r²SCAN gives an ordered substitutional alloy with B occupying 1/16 of the Si sites in Si (Fd-3m, No. 227) (neutral Si15B supercell, space group F-43m, (111)[11-2] shear, all other stress components relaxed) a distance between the Si-Si neighbours that the load stretches most (at 38.5% shear strain) of 2.594 Å and a distance between the Si-Si neighbours that the load stretches most (at 42% shear strain) of 3.644 Å.
r²SCAN predicts that WSi2 (I4/mmm, No. 139) (C11b, uniaxial strain ⊥ (100), transverse lattice vectors fixed) has a distance between the Si-Si neighbours that the load stretches most (at 0% tensile strain) of 2.628 Å, a distance between the Si-Si neighbours that the load stretches most (at 1.2% tensile strain) of 2.641 Å, a distance between the Si-Si neighbours that the load stretches most (at 3% tensile strain) of 2.661 Å, a distance between the Si-Si neighbours that the load stretches most (at 6% tensile strain) of 2.695 Å, a distance between the Si-Si neighbours that the load stretches most (at 9% tensile strain) of 2.729 Å and a distance between the Si-Si neighbours that the load stretches most (at 12% tensile strain) of 2.764 Å.
r²SCAN predicts that CoSi2 (Fm-3m, No. 225) (fluorite phase, constant 2 GPa hydrostatic tensile prestress, uniaxial tension along [100] with all other stresses relaxed, stress and strain measured from the prestressed state) (remark: run without spin, though a magnetic state lies lower at the highest stress) has a distance between the Si-Si neighbours that the load stretches most (at 0% tensile strain) of 2.666 Å, a distance between the Si-Si neighbours that the load stretches most (at 1% tensile strain) of 2.692 Å, a distance between the Si-Si neighbours that the load stretches most (at 2.5% tensile strain) of 2.732 Å, a distance between the Si-Si neighbours that the load stretches most (at 5% tensile strain) of 2.799 Å, a distance between the Si-Si neighbours that the load stretches most (at 7.5% tensile strain) of 2.865 Å and a distance between the Si-Si neighbours that the load stretches most (at 10% tensile strain) of 2.932 Å.